At the GGA-PBEsol level, the band of the antisymmetric Al-N stretch of NH bonded to three Al (2 modes per cell) at the reacting site before the step O-H* + MoO2Cl2 → O-MoO2Cl* + HCl on AlN(10-10) passivated with one OH group on every outermost Al and one H atom on every outermost N (cell area 0.9 nm²) (remark: not checked against measurements; less sure, as it couples to atoms that were held) shows an infrared intensity (per cell, field normal to the surface) of 1.5 km/mol.
According to rev-vdW-DF2, an ordered monolayer of the phosphonic acid C18H39O3P (R-PO(OH)2 → RPO3H* + ½ H2, R = octadecyl) on clean RuAl(110) surface (remark: not checked against measurements; r2SCAN+rVV10's magnetism here may be an artefact; a small difference, which magnifies errors) has a reaction energy per added molecule (on going from 3.19 to 3.99 per nm², negative if favourable) of -2.9 eV.
At the r²SCAN level, layered hexagonal AlN (layers constrained to be planar) with 25% of the cations replaced by Y atoms that fill adjacent basal planes one after another (fully relaxed Al36Y12N48 supercell) (remark: not checked against measurements) shows a lattice constant a of 3.593 Å and a lattice constant c of 4.273 Å.
According to r²SCAN, H at an interstitial site adjacent to Mg at the Al position in alpha-Al2O3 (total magnetization (μB): 0 for q = 0, 1 for q = -1, metastable minimum for q = 0) (remark: one charge is never the lowest (negative U); one vibration describes it poorly; from an extrapolated curve; such values missed their lab check) has a Huang Rhys factor (charge -1, from the geometry of charge 0) of 59.
At the HSE level, the N_O defect in a-In-Ga-O (In/Ga = 1/5) (in place of an O atom that had three Ga nearest neighbors at 1.84, 1.91 and 1.95 Å) (remark: a learned potential made the glass; not checked against measurements, and a related check on crystals missed; a single hole may be bound too weakly; one site in one model) shows an effective correlation energy U of 0.03 eV.
According to ωB97M-V/SMD//B3LYP-D4, the aqueous cleavage of the Ge-O bond of Ge(OH)3-OSiH3 (a cluster model of SiGe's oxide) by oxalic acid (microsolvated by 3 extra waters, 1 mol/L etchant, associative route) (remark: this method missed its lab check; the change with temperature is unreliable) has a Gibbs energy barrier at 80 °C (largest rise from the reactants or any minimum reached first) of 63.0 kJ/mol and a log10 of the Eyring rate per bond in s⁻¹ (80 °C, 1 mol/L of etchant) of 3.6.
According to RPBE, a regular near-interface Hf-O bond for (100)-oriented orthorhombic HfO2 on amorphous SiO2 (0.6 Å into the orthorhombic HfO2 from interface 1, total charge 0, reaction: Hf-O + H2 → Hf-H + H-O) (remark: one path at one site in one model; not checked against measurements) has an energy of the initial state relative to the neutral site alone and H2 in the gas of 0.45 eV, an energy of the transition state relative to the neutral site alone and H2 in the gas of 2.18 eV and an energy of the final state relative to the neutral site alone and H2 in the gas of 1.39 eV.
According to LAK on r2SCAN geometries, a metal with a share of the trapped electrons at interstitial H (charge -1; with two electrons trapped on metals) in amorphous In-Ga-Zn oxide (In:Ga:Zn = 4:2:3) (remark: such values missed their lab check, which had only other elements; a learned potential made the glass; most sites may ionize in a larger cell; some sites include a lasting rearrangement of the glass; most sites are probably less stable than at charge +1) has a size of the quadrupole coupling C_Q of ¹¹⁵In (mean over 30 sites where that is In) of 271 MHz, a size of the quadrupole coupling C_Q of ¹¹⁵In (lowest of 30 sites where that is In) of 83 MHz, a size of the quadrupole coupling C_Q of ¹¹⁵In (highest of 30 sites where that is In) of 429 MHz, a scatter (1σ) of the size of the quadrupole coupling C_Q of ¹¹⁵In (over 30 sites where that is In) of 94 MHz, a size of the quadrupole coupling C_Q of ¹¹⁵In (mean over the 9 sites where it's bonded to 3 O) of 332 MHz and a size of the quadrupole coupling C_Q of ¹¹⁵In (mean over the 16 sites where it's bonded to 4 O) of 275 MHz.